First-principles data

## freestanding (100) film of orthorhombic TiO₂ (brookite, space group Pbca) with a thickness of 6 cation layers, +2% biaxially strained bare slab, indexed to a 9.2 × 5.4 × 5.1 Å cell
one-shot HSE06 on r2SCAN+rVV10 orbitals and geometries results
remark: not checked against measurements; these methods wrongly put other TiO2 phases below rutile
energy relative to the bulk rutile (P42/mnm) phase without strain: 226.6 meV per cation
energy of the equally strained crystal that it was cut from relative to the bulk rutile (P42/mnm) phase without strain: -15.3 meV per cation